Calculated properties

CaO [Fm3̄m, #225], tensile axis ∥ [110], all other σij = 0
functional: r²SCAN
dilatation at 1% applied strain in tension: 0.6 %
dilatation at 2.5% applied strain in tension: 1.4 %
dilatation at 5% applied strain in tension: 2.8 %
dilatation at 7.5% applied strain in tension: 4.3 %
dilatation at 10% applied strain in tension: 5.9 %
dilatation at 12.5% applied strain in tension: 7.5 %

Ge [Fd3̄m, #227], ordered alloy with Bi on 1 of 16 Ge sites, neutral Ge₁₅Bi supercell, space group F4̄3m, uniaxial tension along [111], all other stress components relaxed
functional: r²SCAN
dilatation at 1% applied strain in tension: 0.5 %
dilatation at 2.5% applied strain in tension: 1.3 %
dilatation at 5% applied strain in tension: 2.9 %
dilatation at 7.5% applied strain in tension: 4.6 %
dilatation at 10% applied strain in tension: 6.5 %
dilatation at 11.2% applied strain in tension: 7.4 %